First-principles data

compound	space group	case	lab value	method	remark	result
Sn8C7Ge	#156	under biaxial strain of +0.8% in the (0001) plane	-	LDA	-	average DOS within approximately ±0.4 eV of the Fermi level 0.131 states/eV per atom
TiIr3O8	#12	under uniaxial strain of +3.6% in the [010] direction	-	PBEsol	-	average DOS within approximately ±0.4 eV of the Fermi level 0.420 states/eV per atom; strain energy 15.06 meV atom⁻¹; stress along the uniaxial loading direction (positive for tension) 13.25 GPa
AlInB2Sb4	#115	under biaxial strain of +1% in the (110) plane	-	PBE	-	average DOS within approximately ±0.4 eV of the Fermi level 0.146 states/eV per atom; strain energy 1.500 meV atom⁻¹; mean in-plane stress σ∥ (positive = tensile) 0.927 GPa
Zr10AlGaSb6	P-31m	-	-	PBEsol	-	average DOS within approximately ±0.4 eV of the Fermi level 0.481 states/eV per atom
TiV2NbO8	#65	-	-	r2SCAN+D3(BJ)	-	average DOS within approximately ±0.4 eV of the Fermi level 0.298 states/eV per atom; spin polarization around the Fermi energy 99.01 %; max. atomic spin moment ms 1.143 μ_B
V2Al5	#127	under uniaxial strain of -1% in the [100] direction	-	LDA	-	average DOS within approximately ±0.4 eV of the Fermi level 0.597 states/eV per atom
SRO214	#69	-	-	PBEsol	doubtful: it relaxed to a cell whose proportions differ from the given one's by over 8%	average DOS within approximately ±0.4 eV of the Fermi level 0.459 states/eV per atom
Ta5AlC6	#47	-	-	rev-vdW-DF2	-	average DOS within approximately ±0.4 eV of the Fermi level 0.279 states/eV per atom
NbWMo2S8	#156	under uniaxial strain of +0.75% in the [1-100] direction	-	PBE+D3(BJ)	doubtful	average DOS within approximately ±0.4 eV of the Fermi level 0.187 states/eV per atom
CoAg2Al2	#166	FM state	-	LDA	-	average DOS within approximately ±0.4 eV of the Fermi level 0.558 states/eV per atom; spin polarization around the Fermi energy -13.72 %; max. atomic spin moment ms 0.417 μ_B
HfVO4	#119	NSP calculation	-	LAK	doubtful	average DOS within approximately ±0.4 eV of the Fermi level 0.599 states/eV per atom
TaVN2	#174	-	-	optB88-vdW	doubtful	average DOS within approximately ±0.4 eV of the Fermi level 0.233 states/eV per atom
klockmannite cupric selenide	#194	-	-	rev-vdW-DF2	-	average DOS within approximately ±0.4 eV of the Fermi level 0.332 states/eV per atom
Sn2Si6C5Ge3	#156	+3% [1-100]/[0001] shear strain	-	GFN1-xTB (tight binding)	-	average DOS within approximately ±0.4 eV of the Fermi level 0.135 states/eV per atom; strain energy -0.181 meV atom⁻¹; τ_shear 0.062 GPa
Fe2Co3PtNi6	#6	under biaxial strain of +1% in the (010) plane	-	PBEsol	-	average DOS within approximately ±0.4 eV of the Fermi level 1.081 states/eV per atom; spin polarization around the Fermi energy -52.10 %; max. atomic spin moment ms 2.746 μ_B; strain energy 1.718 meV atom⁻¹; mean in-plane stress σ∥ (positive = tensile) 2.402 GPa
MnNbS4	#38	+2.4% biaxial strain parallel to (100), zero out-of-plane strain	-	rev-vdW-DF2	doubtful	average DOS within approximately ±0.4 eV of the Fermi level 0.475 states/eV per atom; strain energy 10.29 meV atom⁻¹
Mn2AsCl	Cm	on the lattice of Mn2PCl	-	r2SCAN+rVV10	-	average DOS within approximately ±0.4 eV of the Fermi level 0.466 states/eV per atom; max. atomic spin moment ms 3.699 μ_B
Ta2NbN3	#189	under biaxial strain of -0.5% in the (0001) plane	-	PBE	-	average DOS within approximately ±0.4 eV of the Fermi level 0.075 states/eV per atom; strain energy 1.491 meV atom⁻¹; mean in-plane stress σ∥ (positive = tensile) -3.921 GPa
Mg4Hg3O7	#166	-	-	r²SCAN	doubtful	average DOS within approximately ±0.4 eV of the Fermi level 0.050 states/eV per atom
W2VCrN4	#25	under uniaxial strain of +2% in the [100] direction	-	SCAN	-	average DOS within approximately ±0.4 eV of the Fermi level 0.521 states/eV per atom
W3TaS2Se6	#6	-	-	LDA	-	average DOS within approximately ±0.4 eV of the Fermi level 0.244 states/eV per atom
CaAgCoAs2	#119	-	-	PBEsol	-	average DOS within approximately ±0.4 eV of the Fermi level 0.715 states/eV per atom; max. atomic spin moment ms 1.166 μ_B
B2 MnZn	#221	under biaxial strain of -1.2% in the (001) plane	unstrained Mn0.50Zn0.50 (alloy, β1, CsCl type, Pm-3m): ordered moment 3.4 μB (for Mn, canted, total Mn moment, neutron diffraction)	PBE	-	average DOS within approximately ±0.4 eV of the Fermi level 0.612 states/eV per atom; max. atomic spin moment ms 3.368 μ_B; strain energy 0.063 meV atom⁻¹; mean in-plane stress σ∥ (positive = tensile) -0.002 GPa
Lu2CoIn3	#194	-	-	PBEsol	-	average DOS within approximately ±0.4 eV of the Fermi level 0.686 states/eV per atom; spin polarization around the Fermi energy 0.79 %; max. atomic spin moment ms 0.154 μ_B